transition-state theory on PBE0-D3(BJ) gives the gas-phase reaction SiBr4 + HF → SiFBr3 + HBr (remark: not checked against measurements; the barrier from the reactants' complex may be much higher) a log10 of the pseudo-first-order rate constant in s⁻¹ at 100 Pa of co-reactant and 200 °C of -9.8, a log10 of the pseudo-first-order rate constant in s⁻¹ at 100 Pa of co-reactant and 300 °C of -7.4 and a log10 of the pseudo-first-order rate constant in s⁻¹ at 100 Pa of co-reactant and 400 °C of -5.8.
transition-state theory on r2SCAN-D4//PBE0-D3(BJ) gives the gas-phase reaction MoCpMe(CO)3 + SiH4 → MoCpH(CO)3 + SiH3Me (remark: not checked against measurements; oxidative addition wasn't searched) a log10 of the pseudo-first-order rate constant in s⁻¹ at 100 Pa of co-reactant and 200 °C of -17.8, a log10 of the pseudo-first-order rate constant in s⁻¹ at 100 Pa of co-reactant and 300 °C of -14.3 and a log10 of the pseudo-first-order rate constant in s⁻¹ at 100 Pa of co-reactant and 400 °C of -11.8.
transition-state theory on PBE0-D3(BJ) predicts that the gas-phase reaction NbMe5 + H2O → NbMe4(OH) + CH4 (remark: not checked against measurements; the barrier from the reactants' complex may be much higher) has a log10 of the pseudo-first-order rate constant in s⁻¹ at 100 Pa of co-reactant and 200 °C of 0.0, a log10 of the pseudo-first-order rate constant in s⁻¹ at 100 Pa of co-reactant and 300 °C of 0.4 and a log10 of the pseudo-first-order rate constant in s⁻¹ at 100 Pa of co-reactant and 400 °C of 0.7.
transition-state theory on PBE0-D3(BJ) gives the gas-phase reaction Ir(MeCp)(chd) + H2O → Ir(OH)(chd) + MeCpH (chd: 1,3-cyclohexadiene) (remark: not checked against measurements; the saddle lies below the separated products; the barrier from the reactants' complex may be much higher) a log10 of the pseudo-first-order rate constant in s⁻¹ at 100 Pa of co-reactant and 200 °C of -14.6, a log10 of the pseudo-first-order rate constant in s⁻¹ at 100 Pa of co-reactant and 300 °C of -11.7 and a log10 of the pseudo-first-order rate constant in s⁻¹ at 100 Pa of co-reactant and 400 °C of -9.6.